Simulation summary

Crystal, Space group, Functional, Result
VNi6Ge, P4/mmm, r2SCAN, density 9.02 g/cm³; energy above competing phases 12 meV/atom; cohesive energy 4.78 eV/atom; states at Fermi level 0.65 per eV per atom
K2TeSe3, P2_1/c, r²SCAN+rVV10, volume 34 Å³/atom